Simulation summary

formula; symmetry; method; remark; formation energy [eV per atom]; observed
orthorhombic BiOF (bismuthyl fluoride); No. 57; PBEsol; -; -1.88; -
rhombohedral Cd2SeTe; No. 166; r2SCAN; doubtful: it includes the strain energy of another functional's geometry; -0.49; -
HfSiO4; R-3m; SevenNet-0+D3(BJ) (machine-learned potential); -; -2.90; HfSiO4 (hafnon (zircon structure), I41/amd): formation enthalpy -2050.6 kJ/mol, or -3.5422 eV/atom (298 K, drop solution calorimetry)
tetragonal MoWO5; No. 107; r2SCAN; doubtful: it includes the strain energy of another functional's geometry; -1.98; -
tetragonal PdNiGeSi; No. 99; PBEsol; -; -0.41; -
orthorhombic IrPt; No. 65; LDA; doubtful: it includes the strain energy of another functional's geometry; 0.25; -
MnFe4Co2Ni3; P4mm; PET-OMat-S (machine-learned potential); -; -0.01; -
BaSrZr2O6; Fm-3m; rSCAN; -; -3.63; -
trigonal CSi5; No. 156; r2SCAN; doubtful: it includes the strain energy of another functional's geometry; 0.27; -
tetragonal HfZrN2; No. 123; PBE; -; -1.74; -
hexagonal LiNi6AsP3; No. 187; PBE; -; -0.47; -
trigonal ScGaN2; No. 156; LAK; -; -1.20; -
orthorhombic NaLaPb2O6; No. 38; MACE-MPA-0 (machine-learned potential); -; -1.70; -
Ni6BAs2; P-62m; PBEsol; -; -0.33; -
monoclinic Pt7NiGe2Si6; No. 6; r2SCAN+rVV10; doubtful: it includes the strain energy of another functional's geometry; -0.61; -
triclinic Mg4Se3S5; No. 1; LDA; -; -0.88; -